Calculated properties

zincblende GeSi in F-43m, Au atom occupying a Ge lattice site, ordered cell, defect charge -1, defect density 1e20 cm⁻³, scattering by free carriers not included | r²SCAN + T-matrix and Boltzmann transport (remark: this method missed its lab check on dopants that give free carriers; rough, as its electronic state depends on the k-points; the real, disordered material conducts heat much less well; sensitive to a small gap between the defect's levels) | κL (300 K, defect mass perturbation only): 46.1 W/(m·K) | LTC at 300 K with the defect modelled solely by changes in interatomic force constants: 32.8 W/(m·K)
gaseous TaCl(NMe2)⁺, triplet, cation of: chloro(dimethylamido)tantalum | ωB97M-V//ωB97X-D3(BJ) (remark: the singlet is spin-contaminated, so the true gap may differ much; a ground state's spin is unsure) | relative electronic energy of the singlet (triplet = 0): -0.01 eV
Cu in Fm-3m, isolated 3.93 nm thick (100) slab, thickness 22 ML, temperature 300 K, current direction [001] | PBEsol on rescaled r²SCAN geometries (remark: not checked against measurements) | conductance per unit width in the ballistic limit (Fermi energy shifted by -0.2 eV): 53.1 G₀/nm | conductance per unit width in the ballistic limit (Fermi energy shifted by -0.1 eV): 54.4 G₀/nm | conductance per unit width in the ballistic limit (Fermi energy shifted by +0.1 eV): 56.0 G₀/nm | conductance per unit width in the ballistic limit (Fermi energy shifted by +0.2 eV): 56.5 G₀/nm
gas-phase reaction SeBr2 → SeBr + Br | a collision-limit estimate on r²SCAN-D4//PBE0-D3(BJ) (remark: not checked against measurements) | log₁₀ of the upper-bound high-pressure-limit rate coefficient in s⁻¹ at 200 °C: -6.4 | log₁₀ of the upper-bound high-pressure-limit rate coefficient in s⁻¹ at 300 °C: -2.5 | log₁₀ of the upper-bound high-pressure-limit rate coefficient in s⁻¹ at 400 °C: 0.2
InGaZnO4 (amorphous, quench rate = 270 K/ps), O atom (bonded to 2 In and 1 Ga; 2.76 Å from the defect) at an O vacancy holding one H (charge -1; as H on metal; the missing O was bonded to 2 In, 1 Ga and 1 Zn; nearest metals In at 1.9 Å, Ga at 1.9 Å, Zn at 2.0 Å, In at 2.7 Å and Ga at 3.6 Å) | r2SCAN meta-GGA (remark: not checked against measurements; a learned potential made the glass; it may ionize in a larger cell; metals trap two of the electrons, and in HSE06 such forms are almost never as stable as charge +1; without the cell's charged background, about 0.2 eV higher per unit of positive charge; with the core hole its sign may differ) | initial-state O 1s core-level binding energy shift relative to the O average in the defect-free film: 0.71 eV | O 1s binding energy shift in the initial-state approximation, relative to the same atom without the defect: 0.25 eV
a shorted capacitor of wurtzite AlN (0001) between CoAl(110) electrodes, 8 cation planes thick, CsCl-type CoAl strained to fit the film, abrupt single-domain model | r²SCAN+rVV10 (remark: not checked against measurements) | algebraically smaller principal strain of the electrode made commensurate with the film (compression negative): -4.7 % | electrode ε1 (higher principal value, matched to film, tensile +): -2.7 %
addition reaction RuO4 + NH3 → RuO2(NH2O)(OH) in the gas phase | r²SCAN-D4//ωB97X-D3(BJ) (remark: not checked against measurements) | enthalpy change of the reaction at 298 K: 36.2 kJ/mol
alpha-GeTe in R3m, Fe on Ge's site | r²SCAN+rVV10 | nearest-neighbour distance dNN of Fe (neighbour: Te), charge 0: 2.75 Å | off-center displacement of Fe (charge state 0): 0.08 Å | nearest-neighbour distance dNN of Fe (neighbour: Te), charge -1: 2.69 Å | off-center displacement of Fe (charge state -1): 0.05 Å